{"compound": "L10-ordered FeAu", "method": "r²SCAN+SOC", "MAE per unit volume [MJ/m³]": -0.24, "magnetocrystalline energy [meV per magnetic atom]": -0.045}
{"compound": "Ca2AuZn4Si3", "space_group": "P-4m2", "method": "r2SCAN", "principal EFG component Vzz at the Au site [×10²¹ V/m²]": -14.5, "asymmetry parameter η of the Au EFG tensor": 0.00}
{"compound": "Mn6CoIr", "space_group": "Amm2", "system": "193Ir Mössbauer spectrum", "method": "r2SCAN", "quadrupole splitting ΔEQ of Ir [mm/s]": 1.47, "principal EFG component Vzz at the Ir site [×10²¹ V/m²]": 9.54, "asymmetry parameter η of the Ir EFG tensor": 0.01}
{"compound": "Hf2Fe2Ge2C", "space_group": "C2/m", "method": "r²SCAN+SOC", "orbital moment μL of Hf with magnetisation parallel to [304] [μB]": 0.001, "orbital moment μL of Fe with magnetisation parallel to [304] [μB]": 0.080, "orbital moment μL of Ge with magnetisation parallel to [304] [μB]": 0.003}
{"compound": "K3Tl3VBr8", "space_group": "#166", "method": "r²SCAN+SOC", "magnetocrystalline energy [meV per magnetic atom]": -0.024}
{"compound": "VRh2Pd", "space_group": "#123", "method": "r2SCAN", "Néel temperature [K]": 210, "Curie–Weiss temperature [K]": 198, "magnon energy bandwidth [meV]": 244}
{"compound": "MoSeS/Bi2Se3 van der Waals heterostructure", "method": "r²SCAN+rVV10 with HSE06 band edges", "remark": "this method failed a lab check: barrier for holes", "VBO (Bi2Se3 − MoSeS) [eV]": 0.029}
{"compound": "KAuPTe3", "space_group": "#12", "system": "197Au Mössbauer spectrum", "method": "r²SCAN+rVV10", "quadrupole splitting ΔEQ of Au [mm/s]": -5.12, "principal EFG component Vzz at the Au site [×10²¹ V/m²]": -48.3, "asymmetry parameter η of the Au EFG tensor": 0.05}
{"compound": "HfZrFe", "space_group": "#12", "method": "r²SCAN+SOC", "Hf orbital magnetic moment (spin quantization axis along [0.23 0 1]) [μB]": -0.024, "Zr orbital magnetic moment (spin quantization axis along [0.23 0 1]) [μB]": -0.005, "Fe orbital magnetic moment (spin quantization axis along [0.23 0 1]) [μB]": 0.032, "Hf orbital magnetic moment (spin quantization axis along b) [μB]": -0.009, "Zr orbital magnetic moment (spin quantization axis along b) [μB]": -0.005}
{"compound": "CrIr3", "space_group": "P63/mmc", "method": "r²SCAN+SOC", "orbital moment per Ir atom (M ∥ c) [μB]": 0.069, "mL(Ir) with spins along the a direction [μB]": 0.078}
{"compound": "Ti4CuAu", "space_group": "#123", "method": "r2SCAN", "principal EFG component Vzz at the Au site [×10²¹ V/m²]": -17.2, "asymmetry parameter η of the Au EFG tensor": 0.00}
{"compound": "CaIrSi2", "space_group": "#63", "method": "r2SCAN", "principal EFG component Vzz at the Ir site [×10²¹ V/m²]": 15.2, "asymmetry parameter η of the Ir EFG tensor": 0.91}
{"compound": "La2O2(O2)", "space_group": "#12", "method": "GW (G0W0@r²SCAN)", "calculated Eg [eV]": 5.8}
{"compound": "Mg11Mn2O13", "space_group": "#71", "method": "r2SCAN", "Néel temperature [K]": 118, "mean-field critical temperature [K]": 272, "Curie–Weiss temperature [K]": -269, "magnon energy bandwidth [meV]": 29, "maximum magnon velocity v_max [km/s]": 13}
{"compound": "Sc4Co2In5", "space_group": "#10", "method": "r²SCAN+SOC", "Co orbital magnetic moment (spin quantization axis along [1 0 −0.06]) [μB]": 0.055, "Co orbital magnetic moment (spin quantization axis along [0.20 0 1]) [μB]": 0.059}
{"compound": "orthorhombic YF3", "system": "O_F center, 4c site (0.48, 0.25, 0.91), most favorable growth conditions for this defect", "method": "r²SCAN with HSE06 band edges", "energy of formation for net charge +1 with the electron chemical potential at the VBM [eV]": -0.24}
{"compound": "Cr3MnAs4", "space_group": "#10", "method": "r²SCAN+SOC", "magnetocrystalline energy [meV per magnetic atom]": 0.049}
{"compound": "Ca6Al2O", "space_group": "#12", "method": "r2SCAN", "principal EFG component Vzz at the Al site [×10²¹ V/m²]": 2.05, "absolute value of the nuclear quadrupole coupling constant of aluminum [MHz]": 7.26, "maximum aluminum nuclear quadrupole resonance (NQR) frequency [MHz]": 2.18, "principal EFG component Vzz at the O site [×10²¹ V/m²]": -1.00}
{"compound": "La2Zr2O5Se2", "space_group": "#139", "method": "r²SCAN+SOC", "900 K thermoelectric power (TEP) without doping [uV/K]": -122}
{"compound": "NdBi2O4Br", "space_group": "P4/mmm", "method": "r2SCAN", "hole effective mass including the polaron correction [mₑ]": 2.2}
{"compound": "Hf3TiO8", "space_group": "I-42m", "system": "Hf on Ti's site, in the growth that favours it most", "method": "r²SCAN with HSE06 band edges", "remark": "further charges may be stable", "E_form (EF at midgap) [eV]": 0.42}
{"compound": "Na3ZrV2S6", "space_group": "#12", "method": "HSE06", "calculated Eg (direct) [eV]": 1.26}
{"compound": "ScZrFeNi", "space_group": "#99", "method": "r2SCAN", "mean combined spin moment of each Fe atom and the polarization it induces [μB]": 0.81}
{"compound": "Ag2Ti4O9", "space_group": "#12", "system": "Co_Ti center, 4i site at (0.3, 0, 0.61), in equilibrium with the host's decomposition products", "method": "r²SCAN with HSE06 band edges", "E_form (EF at midgap) [eV]": 0.28}